DFT-PBEsol predicts that tetragonal LaRu₂Si₂B (space group P4/mmm, No. 123) (with the lattice vectors of LaRu₂Al₂B) has an electronic density of states near the Fermi level (within about 0.2 eV) of 0.453 states/eV per atom, a free-carrier plasma energy averaged over all directions of 3.837 eV, a ħω_p,ab of 3.354 eV, an unscreened plasma frequency along c of 4.654 eV, a ρ0λ averaged over transport directions of 17.20 10⁻¹⁶ Ω m² and a basal-plane ρλ of 21.10 10⁻¹⁶ Ω m².

mBEEF gives cubic ZrNb (space group Pm3̄m, No. 221) an electronic density of states near the Fermi level (within about 0.2 eV) of 1.870 states/eV per atom and an average electron speed at the Fermi level of 4.302 10⁵ m/s.

DFT-r2SCAN gives rhombohedral Ag₃Si₂ (space group R3̄m, No. 166) (with the lattice vectors of Cu₃Si₂) an electronic density of states near the Fermi level (within about 0.2 eV) of 0.229 states/eV per atom.

DFT (LDA) predicts that Zr3InB4 (space group Pmmm) has an electronic density of states near the Fermi level (within about 0.2 eV) of 0.333 states/eV per atom.

DFT-r2SCAN gives tetragonal V₃Zn (space group P4/mmm, No. 123) (with the lattice vectors of V₃Al) an electronic density of states near the Fermi level (within about 0.2 eV) of 0.896 states/eV per atom, an average electron speed at the Fermi level of 2.707 10⁵ m/s, a free-carrier plasma energy averaged over all directions of 4.240 eV, a ħω_p,ab of 4.565 eV, an unscreened plasma frequency along c of 3.500 eV and a ρ0λ averaged over transport directions of 9.116 10⁻¹⁶ Ω m².

r²SCAN+D3(BJ) gives hexagonal Ta₂V₃C₂N₃ (space group P6̄m2, No. 187) an electronic density of states near the Fermi level (within about 0.2 eV) of 0.486 states/eV per atom.

DFT-HSE06 gives tetragonal LaYP₂ (space group P4/mmm, No. 123) an electronic density of states near the Fermi level (within about 0.2 eV) of 0.033 states/eV per atom, a Hill-averaged shear modulus GH of 56.04 GPa, a VRH-averaged elastic modulus E of 136.9 GPa, a C11 of 152.3 GPa, a C12 of 65.04 GPa and a C13 of 28.85 GPa.

r²SCAN-L predicts that Ti3Ga (space group Pm-3m) has an electronic density of states near the Fermi level (within about 0.2 eV) of 1.000 states/eV per atom.

HISS predicts that ZrNbGaC (space group P-6m2) has an electronic density of states near the Fermi level (within about 0.2 eV) of 0.259 states/eV per atom.

DFT-HSE06 gives trigonal Ga₄N₂AsSb (space group P3m1, No. 156) an electronic density of states near the Fermi level (within about 0.2 eV) of 0.192 states/eV per atom.

r²SCAN+rVV10 gives RuNi2Al3 (space group P4/mmm) an electronic density of states near the Fermi level (within about 0.2 eV) of 0.348 states/eV per atom.

DFT-PBEsol gives tetragonal BaCuSn₃ (space group I4mm, No. 107) an electronic density of states near the Fermi level (within about 0.2 eV) of 0.270 states/eV per atom, a Hill-averaged shear modulus GH of 25.64 GPa, a VRH-averaged elastic modulus E of 66.65 GPa, a C11 of 80.38 GPa, a C12 of 52.36 GPa and a C13 of 36.08 GPa.

DFT-r2SCAN predicts that orthorhombic MoNi₅ (space group Cmmm, No. 65) (at p = 2 GPa) has an electronic density of states near the Fermi level (within about 0.2 eV) of 0.868 states/eV per atom.

DFT (LDA) gives orthorhombic TaIr₅ (space group Cmmm, No. 65) (biaxial ε∥ = +1.5%, (001) plane) an electronic density of states near the Fermi level (within about 0.2 eV) of 0.654 states/eV per atom.

DFT (LDA) predicts that orthorhombic Ag₃Sn (space group Pmm2, No. 25) (remark: doubtful: the k-mesh, or the interpolation on it, may be too coarse) has an electronic density of states near the Fermi level (within about 0.2 eV) of 0.290 states/eV per atom.

SCAN+rVV10 predicts that tetragonal WNi₃In₂ (space group P4/mmm, No. 123) has an electronic density of states near the Fermi level (within about 0.2 eV) of 0.667 states/eV per atom.

DFT-r2SCAN gives trigonal GeSiC (space group P3m1, No. 156) ([0001] axis strained uniaxially by -2%) an electronic density of states near the Fermi level (within about 0.2 eV) of 0.167 states/eV per atom and a tension-positive uniaxial stress of -5.215 GPa.

DFT-PBEsol predicts that hexagonal ordered ScSe₀.₅Te₀.₅ (space group P6₃/mmc, No. 194) has an electronic density of states near the Fermi level (within about 0.2 eV) of 0.572 states/eV per atom, a Hill-averaged shear modulus GH of 44.56 GPa, a VRH-averaged elastic modulus E of 112.4 GPa, a C11 of 118.0 GPa, a C12 of 43.17 GPa and a C13 of 66.07 GPa.

r²SCAN+SOC gives Zr6MoSn (space group Pm-3) an electronic density of states near the Fermi level (within about 0.2 eV) of 1.557 states/eV per atom.

PBEsol+D3(BJ) gives hexagonal ordered SrZnGe₀.₅Sn₀.₅ (space group P6̄m2, No. 187) (with the lattice vectors of Ba₂Zn₂GeSn) (remark: doubtful) an electronic density of states near the Fermi level (within about 0.2 eV) of 0.301 states/eV per atom.

MS0 predicts that TaMn4Rh (space group F-43m) (remark: doubtful: the average over energy may be far from the value at the Fermi level itself, and can even change the other way) has an electronic density of states near the Fermi level (within about 0.2 eV) of 0.948 states/eV per atom.

In experiments on unstrained MnPd (CuAuI type, P4/mmm), the ordered moment is 4.4 μB (for Mn, 298 K, neutron diffraction). PBEsol+SOC predicts that CsCl-type MnPd (+1.8% shear, axes [110] and [001]) (remark: not the ground state) has an electronic density of states near the Fermi level (within about 0.2 eV) of 0.579 states/eV per atom, a largest local magnetic moment (spin contribution) of 3.915 μB and a maximum on-site orbital magnetic moment (absolute value) of 0.027 μB.

DFT-HSE06 predicts that Ba2CrTeO6 (space group Fm-3m) has an electronic density of states near the Fermi level (within about 0.2 eV) of 0.033 states/eV per atom, a DOS spin polarization near EF of -41.19 %, a Hill-averaged shear modulus GH of 95.82 GPa, a VRH-averaged elastic modulus E of 236.9 GPa, a largest local magnetic moment (spin contribution) of 2.921 μB and an isotropic Poisson ratio (VRH) of 0.236.

PBEsol+SOC gives hexagonal CaAuGe (space group P6̄m2, No. 187) an electronic density of states near the Fermi level (within about 0.2 eV) of 0.331 states/eV per atom.

DFT-r2SCAN gives YRhIn2 (space group Cmcm) (-0.8% biaxial strain in the (100) plane) an electronic density of states near the Fermi level (within about 0.2 eV) of 0.503 states/eV per atom, a strain energy of 0.914 meV/atom and a mean in-plane normal stress in the tension-positive convention of -0.887 GPa.

DFT (LDA) predicts that tetragonal ordered Zr₀.₅Ti₀.₅NiGe₂ (space group P4mm, No. 99) (at p = 10 GPa) has an electronic density of states near the Fermi level (within about 0.2 eV) of 0.638 states/eV per atom.

DFT-PBEsol gives monoclinic HfW (space group P2₁/m, No. 11) an electronic density of states near the Fermi level (within about 0.2 eV) of 0.982 states/eV per atom, an average electron speed at the Fermi level of 3.756 10⁵ m/s, a free-carrier plasma energy averaged over all directions of 5.419 eV and a ρ0λ averaged over transport directions of 8.239 10⁻¹⁶ Ω m².

OFR2 predicts that trigonal ordered Zr₀.₅Hf₀.₅S₁.₅Te₀.₅ (space group P3m1, No. 156) (biaxial ε∥ = -1%, (0001) plane) has an electronic density of states near the Fermi level (within about 0.2 eV) of 0.248 states/eV per atom.

BLYP predicts that tetragonal ordered Hf₀.₅Ti₀.₅Rh₃ (space group P4/mmm, No. 123) has an electronic density of states near the Fermi level (within about 0.2 eV) of 0.996 states/eV per atom.

vdW-DF3-opt2 gives AuAg3 (space group I4/mmm) an electronic density of states near the Fermi level (within about 0.2 eV) of 0.266 states/eV per atom and an average electron speed at the Fermi level of 12.78 10⁵ m/s.

optPBE-vdW gives Hf2Mn3Ir (space group R-3m) (-1% biaxial strain in the (11-20) plane) (remark: not the ground state) an electronic density of states near the Fermi level (within about 0.2 eV) of 0.991 states/eV per atom, a DOS spin polarization near EF of 14.29 % and a largest local magnetic moment (spin contribution) of 1.635 μB.

DFT (LDA) gives trigonal SrPbCu₂As₂ (space group P3̄m1, No. 164) an electronic density of states near the Fermi level (within about 0.2 eV) of 0.227 states/eV per atom.